* alpha-Al2O3, Al-site Na, charge +1, spin 3/2, about C3 symmetry, nucleus: Al with 6 O at 1.83 to 2.00 Å, 1.86 Å from the atom with the most spin, mean of 3 alike: HSE (remark: the ground state is unsure; the isotropic part lacks core polarization) isotropic component of the aluminum-27 hyperfine interaction -5.52 MHz, ²⁷Al anisotropic hyperfine constant b (A∥ = a + 2b) 0.32 MHz
* w-AlN, Al-site B paired with N-site C, charge +2, spin 1/2, about Cs symmetry, nucleus: Al with 4 N at 1.88 to 1.93 Å, 4.97 Å from the atom with the most spin, mean of 2 alike: DD-PBE0 on HSE06 geometries (remark: the isotropic part lacks core polarization) isotropic component of the aluminum-27 hyperfine interaction 4.54 MHz, ²⁷Al anisotropic hyperfine constant b (A∥ = a + 2b) 0.57 MHz